DFT results

reaction Ir(cod)(Cp)* → Ir(cod)* + (Cp)* on Ir(111) precovered with 5.6 CO per nm², 1.61 nm² cell, cod: 1,5-cyclooctadiene | rev-vdW-DF2 (remark: this method missed its lab check on clean surfaces' barriers; the path may rise further; any barrier to entering the layer is left out; only an estimate, as no saddle converged) | transition-state level on the energy profile, with the gas-phase reactant as zero -0.59 eV
fluorinated (-111) facet of m-ZrO₂ carrying 18.0 F per square nanometre, reaction Zr* + 4 F* + 4 SiBr4(g) → Zr vacancy + ZrBr4(g) + 4 SiFBr3(g) at a top Zr atom (originally bonded to 6 F; already out on the surface, 6.4 Å from its lattice site), on a reconstructed surface, cell area 1.33 nm² | r2SCAN+rVV10 (remark: this method missed its lab check on which materials etch; the surface has many rebuilt forms, and lower ones may exist; the surface is metastable, as it has a lower form) | overall reaction energy per removed atom 1.03 eV
clean AlN(000-1)-2×2 with Al adatoms, reaction SiH2Cl2(g) → SiH2Cl* + Cl* (dissociative adsorption; SiH2Cl goes to the N rest atom and Cl to the Al adatom) at an adatom and the nearest rest atom (bare Al and bare N), 1.00 nm² cell | rev-vdW-DF2//r2SCAN+rVV10 (remark: not checked against measurements) | binding energy before reaction (negative if bound) -1.06 eV | E_rxn (product vs. separated reactants) -4.04 eV
bare, unpassivated amorphous Al₂O₃, N atom (bonded to H and 2 C, and to Al of the surface) of intact adsorbed HNMe2, coverage = 0.90/nm2 | r2SCAN ΔSCF on r2SCAN+rVV10 geometries (remark: one small patch, and a learned potential made the glass) | N 1s binding energy (referenced to the vacuum level of the adsorbate-free surface, calibrated to one measured line) 406.83 eV
amorphous La2Hf2O7, reaction Hf-O + NH3 → Hf-NH2 + H-O of one molecule with one Hf-O bond, at one 2.02 Å bond picked as typical, with the attacked Hf bonded to 6 O, and the leaving O to 2 Hf and 1 La at angles of 104° and 138° to the bond | PBE0-D3(BJ) on r2SCAN+rVV10 geometries (remark: the same calculation in r2SCAN+rVV10 missed its lab check on reaction energies; a learned potential made the glass; other bonds change too; the search is unsure in glasses with a metal; the attacked bond doesn't fully break) | energy of reaction from the separated gas molecule and glass, negative when energetically favored 1.67 eV
interstitial oxygen in amorphous InGaZnO₄ quenched at 270 K/ps, mean value over the sites | HSE06 (remark: a learned potential made the glass; not checked against measurements; it may sooner change its charge at some sites; a lower hop is often missed) | lowest single-hop barrier (charge -2, the spare oxide ion moves on) 0.79 eV
otherwise clean GaAs(111)B-2×2, reaction C2H5* → H* + C2H4(g) (β-hydride elimination; the group's β H atom goes to a surface As atom that is bonded to its site) at two atoms of one trimer (As-C2H5 and bare As), slab model with a 1.66 nm² lateral cell | r2SCAN+rVV10 (remark: other bonds change too; the saddle covers only part of the step; the surface rearranged as it relaxed) | ZPE correction to Ea (initial state of the path as reference) -0.23 eV
near-interface Ge vacancy in GeO₂/Ge(001), 0.9 Å into the Ge from interface 1, at a site bonded to 2 Ge + 2 O | HISS (remark: one site in one model; one charge is only metastable; includes a wider rearrangement of the stack; not converged with the cell's size; the same calculation in HSE06 missed its lab check) | trap energy ET − EV for the -2/-3 transition, referenced to the Ge valence band 1.19 eV